Simulation summary

- Tl6SeI4 (P4/mnc): r2SCAN+rVV10 formation energy -0.66 eV per atom; vs experimental value: formation enthalpy = -609.7 kJ/mol (298 K, EMF)
- La4RuRh (C2/c): DFT-r2SCAN formation energy -0.44 eV per atom
- FrTl4Cl5 (Immm): r2SCAN+rVV10 formation energy -1.37 eV per atom
- Ba6Bi2AsSe (P21/c): r2SCAN+rVV10 formation energy -1.37 eV per atom
- RbKFe4S6 (Amm2): DFT-r2SCAN formation energy -0.92 eV per atom
- K2PbCl8 (C2/m): r2SCAN+rVV10 formation energy -1.28 eV per atom
- CrSeBr (Pmmn): r2SCAN+rVV10 formation energy -0.94 eV per atom
- Pd4AuS (C2/c): DFT-r2SCAN formation energy -0.14 eV per atom